| compound | symmetry | case | method | remark | result | experimental value |
|---|---|---|---|---|---|---|
| GaHg2AgS4 | I-42m, #121 | temperature: 300 | DFT-HSE06 | - | HSE06 κ_ph(300 K) along the crystallographic c axis from the Peierls–Boltzmann equation 0.71 W/m-K | - |
| BiSnLa | Cmcm, #63 | (130) surface plane | r2SCAN+rVV10 | - | work function φ 3.78 eV | - |
| Y2SeS2 | Immm | - | HSE06+D3 | - | calculated band-gap energy 2.58 eV | - |
| V3Zn2O8 | P63mc, #186 | - | r2SCAN+U with independent particles and r2SCAN+U's gap, where absorption reaches 1 per μm | - | absorption onset (α = 1 μm⁻¹) 0.88 eV | - |
| Al4Nb2Y | I4/mmm, #139 | - | DFT-r2SCAN | - | E_form -0.48 eV atom⁻¹ | - |
| Ba2Pd2Sn | Fdd2 | (011) surface | DFT-r2SCAN | - | E_surf 0.71 J m⁻² | - |
| AuScGe | P63mc, #186 | (0001) surface plane | DFT-r2SCAN | - | E_surf 1.31 J m⁻² | - |
| SrSc2O4 | Cmcm | temperature: 300 | DFT-HSE06 | - | HSE06 κ_ph(300 K) along the crystallographic c axis from the Peierls–Boltzmann equation 7.50 W/m-K | - |
| SnRuMg2 | P63/mmc, #194 | - | DFT-r2SCAN | - | E_form -0.18 eV atom⁻¹ | - |
| Au5V | C2/m, #12 | - | DFT-r2SCAN | - | net magnetic moment μ 0.00 μB/atom | - |
| Sc2NS | P63/mmc | - | DFT-r2SCAN | - | mass density 3.93 g/cm3; E_compound − E_competing phases 36 meV atom⁻¹; cohesive energy (E_coh) 6.07 eV atom⁻¹; N(E_F) 0.42 per eV per atom | - |
| ferroelectric LiNbO3 | R3c | temperature: 300 | DFT-HSE06 | - | HSE06 κ_ph(300 K) along the crystallographic c axis from the Peierls–Boltzmann equation 4.93 W/m-K | thermal conductivity 4.4 W/(m K) (single crystal, along c, 300 K) |
| Ti4Li2O9 | P-3c1, #165 | element: O | r2SCAN, initial state alone | - | mean initial-state O 1s core-level binding energy 526.25 eV; initial-state ΔE_B of O 1s (max − min over sites) 0.11 eV | - |
| CoLi2O2 | P-3m1, #164 | - | Boltzmann equation in r2SCAN+U | - | off-diagonal share of the phonon thermal conductivity at 300 K in an r2SCAN+U BTE calculation 3.74 %; mean phonon Γ/ω at 300 K (r2SCAN+U BTE) 2.45 % | - |
| MgCu2SiTeSe3 | Cm, #8 | - | DFT-HSE06 | - | calculated minimum direct band gap 1.78 eV | - |
| Ta4SiC2 | Cmcm, #63 | - | DFT-r2SCAN | - | net magnetic moment μ 0.00 μB/atom | - |
| Ir2Sc3 | P-3m1, #164 | - | r2SCAN+rVV10 | - | calculated band-gap energy 0.00 eV | - |
| In4AsP3 | I-42m, #121 | - | TASK | - | calculated smallest vertical gap minus fundamental gap at the TASK level 0.00 eV | - |
| AlHf3N | Cmcm, #63 | - | r2SCAN, with independent particles | - | imaginary refractive index k of the film at 365 nm 2.19; index of refraction of the film at 365 nm 2.53 | - |
| GaLa3Se6 | Cmc21, #36 | - | r2SCAN with the gap of HSE06, with independent particles | - | imaginary refractive index k of the film at 193 nm 2.11; index of refraction of the film at 193 nm 2.30 | - |
| Fe2(C2O4)(HPO4)2·4H2O | P21/c, #14 | - | r2SCAN+U | - | B_0 36 GPa | - |
| MoLa3O6 | R-3, #148 | - | r2SCAN+U | - | volume 16.5 A^3/atom | - |
| AlTe | P63/mmc | - | AMSET without the carriers' screening of phonons (r2SCAN's bands fitted to HSE06's, with spin-orbit coupling) | - | μ_h (AMSET, 600 K) 25 cm² V⁻¹ s⁻¹; maximum p-type power factor at 600 K from AMSET 10.5 μW/(cm K²); AMSET-predicted Seebeck coefficient α at n_h = 10¹⁹ cm⁻³ and T = 600 K 400 μV/K; maximum p-type thermoelectric figure of merit at 600 K (assumed κ_L) 0.48; AMSET-calculated p-type mobility at 600 K along the axis with the second-highest mobility 9 cm² V⁻¹ s⁻¹; hole POP scattering rate at 600 K (undoped crystal) 81.6 per ps | - |
| ZrGe4O10 | P-1, #2 | (-112) surface plane | DFT-r2SCAN | - | valence band maximum below the vacuum level 7.41 eV | - |
| G-phase Co16Zr6Ge7 | - | - | DFT-r2SCAN | - | volume 13.4 A^3/atom | - |
| Cu4TeS3 | Pmn21, #31 | - | DFT-r2SCAN | - | thermal-conductivity-weighted median phonon mean free path at 300 K from r2SCAN BTE calculations 47.4 nm; r2SCAN BTE 4ph share of heat-carrying phonon scattering at T = 300 K 20.6 % | - |
| Bi3Pd12Mn | P4/mmm, #123 | - | DFT-r2SCAN | the magnetic order is undecided | net magnetic moment μ 0.00 μB/atom | - |
| Sn2ZnHgAs4 | I-4, #82 | temperature: 300 | Boltzmann equation in the hybrid HSE06 | - | average phonon linewidth as a percentage of frequency at 300 K from a BTE calculation at the HSE06 level 1.34 % | - |
| Y6C3Te2 | C2/m | wavelength: 1550, thickness: 10 | DFT-r2SCAN | - | yellowness (b*) 4; metric chroma (C*) 4; planar-surface α_s 68 %; light transmittance τ_v of a layer of thickness 10 nm under daylight illumination 45 %; bandwidth of hyperbolic dispersion 0.00 eV; reflectance contrast between polarisations at 1550 nm 15 points | - |
| Hf7CeO16 | P1, #1 | - | DFT-HSE06 | - | calculated band-gap energy 3.68 eV | - |
| In2SeS | P3m1 | - | vdW-DF-cx | - | net magnetic moment μ 0.00 μB/atom | - |
| KNbCl6 | F-43m | - | DFT-HSE06 | - | calculated band-gap energy 3.15 eV | - |